Calculations on the transition state of the gas-phase reaction HfCpCl3 + cyclo[OSiH2OSiH2OSiH2] → Hf(OSiH2OSiH2OSiH2(cyclo[CHCHCHCHCH]))Cl3 (singlet path; second reactant: a molecular model of a siloxane ring of three Si; surface modeled: silica) with ωB97X-D3(BJ) (remark: another of the model's groups binds in the highest saddle, which may lie too low) yield a Si–C Mayer bond order (forming bond) of 0.33.